formula; system; method; remark; dissociation energy at 0 K [eV]
unimolecular decomposition of NbBr5(g) to NbBr4(g) and Br(g); -; PBE0-D3(BJ)//ωB97X-D3(BJ); not checked against measurements; 2.19
gas-phase dissociation Mo(CO)(PMe3) → Mo(CO) + PMe3; -; B2GP-PLYP-D3(BJ)//ωB97X-D3(BJ); "not checked against measurements; spin-contaminated"; 2.05
unimolecular decomposition of PHBr(g) to PH(g) and Br(g); -; B2GP-PLYP-D3(BJ)//ωB97X-D3(BJ); not checked against measurements; 2.67
gas-phase dissociation AsH2Ph → AsH2 + Ph; -; ωB97M-V//ωB97X-D3(BJ); not checked against measurements; 3.11
gas-phase dissociation Te(tBu)2 → Te(tBu) + tBu; -; ωB97M-V//ωB97X-D3(BJ); not checked against measurements; 1.90
the gas-phase dissociation HfCp2(NH2) → HfCp(NH2) + Cp; -; r2SCAN-D4//ωB97X-D3(BJ); not checked against measurements; 4.66
the gas-phase dissociation Mo(NH3) → Mo + NH3; -; ωB97M-V//ωB97X-D3(BJ); "not checked against measurements; a ground state's spin is unsure"; 0.20
unimolecular decomposition of Ge(O)H2(g) to Ge(O)H(g) and H(g); -; r2SCAN-D4//ωB97X-D3(BJ); not checked against measurements; 2.75
gas-phase dissociation TaMe → Ta + CH3; -; B2GP-PLYP-D3(BJ)//ωB97X-D3(BJ); "not checked against measurements; an atom's spin-orbit lowering may be too small"; 2.47
gas-phase dissociation Se(NH2)(NEtMe) → Se(NEtMe) + NH2; -; PBE0-D3(BJ)//ωB97X-D3(BJ); not checked against measurements; 2.13
gas-phase dissociation GaMe2(tBu) → GaMe2 + tBu; -; ωB97M-V//ωB97X-D3(BJ); not checked against measurements; 2.72
gas-phase dissociation SnMe3(dmae) → SnMe2(dmae) + CH3; dmae: 2-dimethylaminoethoxo; B2GP-PLYP-D3(BJ)//ωB97X-D3(BJ); not checked against measurements; 2.73